Computed values

With HSE06 on r2SCAN+rVV10 geometries, we obtain for wurtzite Zn0.67Mg0.33O doped with Sc (4.17% of cation sites), charge-compensated by cation vacancies (2.08% of cation sites) (stress-free, one quasi-random Zn29Mg16Sc2O48 cell, uniform polarization reversal through the layered hexagonal structure) (remark: not checked against measurements) a ΔEsw (switching barrier) of 39.4 meV per formula unit.
With LDA, we obtain for polar orthorhombic (Pca21) ZrO2 with Ti on 12.5% of the cation sites ((001) film at -2% biaxial strain, one quasi-random Zr28Ti4O64 cell, uniform polarization reversal with the polar and spacer layers swapping roles) (remark: not checked against measurements) a ΔEsw (switching barrier) of 42.9 meV per formula unit, an energy of the switched state relative to the initial state, with the dopant sites unchanged of 0.9 meV per formula unit and a spontaneous polarization Ps (half the switched charge along c) of 64.6 μC/cm².
Calculations on Y/H co-substituted polar orthorhombic HfO2, Y at 6.25% of the cation sublattice and H at 3.12% of the anion sublattice (stress-free, one quasi-random Hf30Y2O62H2 cell, uniform polarization reversal with oxygen crossing the cation planes, through Pbcm) with HSE06 on r2SCAN+rVV10 geometries (remark: not checked against measurements) yield a ΔEsw (switching barrier) of 188.5 meV per formula unit.
Calculations on ZrO2:(Ca,Ta) in the polar Pca2₁ phase, on 6.25% and 12.5% of cation sites respectively (stress-free, one quasi-random Zr26Ta4Ca2O64 cell, lowest unconstrained path found for polarization reversal in 32 formula units) with r2SCAN+rVV10 (remark: not checked against measurements) yield a ΔEsw (switching barrier) of 23.5 meV per formula unit.
Calculations on In-substituted polar orthorhombic ZrO2 with In on 6.25% of cation sites and 1.56% of the O sites vacant to compensate it ((001) film at 0% biaxial strain, one quasi-random Zr30In2O63 cell, lowest unconstrained path found for polarization reversal in 32 formula units) with r2SCAN (remark: not checked against measurements; its saddle is one of uniform reversal) yield a ΔEsw (switching barrier) of 30.8 meV per formula unit.
With LDA, we obtain for wurtzite AlN co-doped with Ca (25% of cation sites) and Ge (25% of cation sites) (stress-free, one quasi-random Al24Ca12Ge12N48 cell, uniform polarization reversal through the layered hexagonal structure) (remark: not checked against measurements) a ΔEsw (switching barrier) of 245.4 meV per formula unit, an energy of the switched state relative to the initial state, with the dopant sites unchanged of 6.3 meV per formula unit and a spontaneous polarization Ps (half the switched charge along c) of 120.2 μC/cm².
Calculations on wurtzite ZnO co-doped with Li (8.33% of cation sites) and Y (8.33% of cation sites) (stress-free, one quasi-random Zn40Li4Y4O48 cell, lowest unconstrained path found for polarization reversal in 48 formula units) with r2SCAN+rVV10 (remark: not checked against measurements) yield a ΔEsw (switching barrier) of 43.0 meV per formula unit.
Calculations on wurtzite AlN with Ca on 16.7% of the cation sites and Hf on 16.7% of the cation sites ((0001) film at -3% biaxial strain, one quasi-random Al32Ca8Hf8N48 cell, lowest unconstrained path found for polarization reversal in 48 formula units) with LDA (remark: not checked against measurements) yield a ΔEsw (switching barrier) of 61.7 meV per formula unit.
With LDA, we obtain for polar orthorhombic Hf0.5Zr0.5O2 (space group 29) with a cation-site Sn fraction of 6.25% ((001) film at 0% biaxial strain, one quasi-random Hf15Zr15Sn2O64 cell, uniform polarization reversal through the tetragonal structure) (remark: not checked against measurements) a ΔEsw (switching barrier) of 57.8 meV per formula unit, an energy of the switched state relative to the initial state, with the dopant sites unchanged of 1.1 meV per formula unit and a spontaneous polarization Ps (half the switched charge along c) of 55.4 μC/cm².
Calculations on polar orthorhombic (Pca21) HfO2 with Lu on 6.25% of the cation sites and compensating vacancies on 1.56% of the O sites ((111) film at +2% biaxial strain, one quasi-random Hf30Lu2O63 cell, uniform polarization reversal with the polar and spacer layers swapping roles) with r2SCAN (remark: not checked against measurements; another path to the same state is lower) yield a ΔEsw (switching barrier) of 50.7 meV per formula unit.
With LDA, we obtain for wurtzite AlN co-doped with Zn (16.7% of cation sites) and Hf (16.7% of cation sites) ((0001) film at -3% biaxial strain, one quasi-random Al32Zn8Hf8N48 cell, uniform polarization reversal through the layered hexagonal structure) (remark: not checked against measurements) a ΔEsw (switching barrier) of 503.8 meV per formula unit, an energy of the switched state relative to the initial state, with the dopant sites unchanged of -7.8 meV per formula unit and a spontaneous polarization Ps (half the switched charge along c) of 139.2 μC/cm².
With HSE06 on r2SCAN+rVV10 geometries, we obtain for HfO2:(Al,P) in the polar Pca2₁ phase, on 3.12% and 3.12% of cation sites respectively (stress-free, one quasi-random Hf30AlPO64 cell, uniform polarization reversal with oxygen crossing the cation planes, through Pbcm) (remark: not checked against measurements; a more distorted form of the stress-free polar phase is lower) a ΔEsw (switching barrier) of 193.8 meV per formula unit.
Calculations on wurtzite AlN with oxygen substituted on 6.25% of anion sites and a compensating cation-vacancy concentration of 2.08% of cation sites ((0001) film at -1% biaxial strain, Al47N45O3 cell, uniform polarization reversal through the layered hexagonal structure) with r2SCAN (remark: not checked against measurements) yield a ΔEsw (switching barrier) of 486.5 meV per formula unit and an energy of the switched state relative to the initial state, with the dopant sites unchanged of 0.0 meV per formula unit.
With HSE06 on r2SCAN+rVV10 geometries, we obtain for phosphorus-substituted GaN in the wurtzite structure at an anion-site concentration of 2.08% (stress-free, Ga48PN47 cell, lowest unconstrained path found for polarization reversal in 48 formula units) (remark: not checked against measurements) a ΔEsw (switching barrier) of 106.5 meV per formula unit.
Calculations on polar orthorhombic (Pca21) HfO2 with Ce on 12.5% of the cation sites ((001) film at +2% biaxial strain, one quasi-random Hf28Ce4O64 cell, uniform polarization reversal with oxygen crossing the cation planes, through Pbcm) with r2SCAN (remark: not checked against measurements) yield a ΔEsw (switching barrier) of 186.6 meV per formula unit, an energy of the switched state relative to the initial state, with the dopant sites unchanged of -0.2 meV per formula unit and a spontaneous polarization Ps (half the switched charge along c) of 76.0 μC/cm².
Calculations on wurtzite GaN co-doped with Mg (25% of cation sites) and Mo (8.33% of cation sites) (stress-free, one quasi-random Ga32Mg12Mo4N48 cell, lowest unconstrained path found for polarization reversal in 48 formula units) with PBEsol (remark: not checked against measurements) yield a ΔEsw (switching barrier) of 83.8 meV per formula unit.
With PBEsol, we obtain for wurtzite GaN co-doped with Be (16.7% of cation sites) and Ge (16.7% of cation sites) (stress-free, one quasi-random Ga32Be8Ge8N48 cell, lowest unconstrained path found for polarization reversal in 48 formula units) (remark: not checked against measurements) a ΔEsw (switching barrier) of 97.8 meV per formula unit.
With r2SCAN, we obtain for polar orthorhombic (Pca21) HfO2 with Gd on 12.5% of the cation sites and compensating vacancies on 3.12% of the O sites ((001) film at 0% biaxial strain, one quasi-random Hf28Gd4O62 cell, uniform polarization reversal through the tetragonal structure) (remark: not checked against measurements) a ΔEsw (switching barrier) of 46.5 meV per formula unit, an energy of the switched state relative to the initial state, with the dopant sites unchanged of 41.7 meV per formula unit and a spontaneous polarization Ps (half the switched charge along c) of 35.7 μC/cm².
Calculations on Al-substituted polar orthorhombic Hf0.5Zr0.5O2 with Al on 6.25% of cation sites and 1.56% of the O sites vacant to compensate it ((001) film at +1% biaxial strain, one quasi-random Hf15Zr15Al2O63 cell, uniform polarization reversal with oxygen crossing the cation planes, through Pbcm) with r2SCAN+rVV10 (remark: not checked against measurements) yield a ΔEsw (switching barrier) of 156.4 meV per formula unit, an energy of the switched state relative to the initial state, with the dopant sites unchanged of 11.5 meV per formula unit and a spontaneous polarization Ps (half the switched charge along c) of 74.2 μC/cm².
With r2SCAN+rVV10, we obtain for polar orthorhombic (Pca21) HfO2 with Si on 3.12% of the cation sites and Ti on 3.12% of the cation sites (stress-free, one quasi-random Hf30SiTiO64 cell, lowest unconstrained path found for polarization reversal in 32 formula units) (remark: not checked against measurements) a ΔEsw (switching barrier) of 33.4 meV per formula unit.
Calculations on Y-substituted polar orthorhombic HfO2 with Y on 12.5% of cation sites and 3.12% of the O sites vacant to compensate it ((111) film at +2% biaxial strain, one quasi-random Hf28Y4O62 cell, lowest unconstrained path found for polarization reversal in 32 formula units) with LDA (remark: not checked against measurements) yield a ΔEsw (switching barrier) of 29.0 meV per formula unit.
With PBEsol, we obtain for wurtzite GaN co-doped with Mg (16.7% of cation sites) and Sn (16.7% of cation sites) (stress-free, one quasi-random Ga32Mg8Sn8N48 cell, uniform polarization reversal through the layered hexagonal structure) (remark: not checked against measurements) a ΔEsw (switching barrier) of 329.4 meV per formula unit, an energy of the switched state relative to the initial state, with the dopant sites unchanged of -1.1 meV per formula unit and a spontaneous polarization Ps (half the switched charge along c) of 125.8 μC/cm².
Calculations on wurtzite AlN co-doped with Zn (16.7% of cation sites) and Ti (16.7% of cation sites) ((0001) film at +3% biaxial strain, one quasi-random Al32Zn8Ti8N48 cell, uniform polarization reversal through the layered hexagonal structure) with LDA (remark: not checked against measurements) yield a ΔEsw (switching barrier) of 110.1 meV per formula unit and an energy of the switched state relative to the initial state, with the dopant sites unchanged of -2.7 meV per formula unit.
Calculations on wurtzite ZnO doped with 8.33% Be on the cation sites ((0001) film at -1% biaxial strain, one quasi-random Zn44Be4O48 cell, uniform polarization reversal through the layered hexagonal structure) with LDA (remark: not checked against measurements) yield a ΔEsw (switching barrier) of 307.4 meV per formula unit, an energy of the switched state relative to the initial state, with the dopant sites unchanged of 0.1 meV per formula unit and a spontaneous polarization Ps (half the switched charge along c) of 95.1 μC/cm².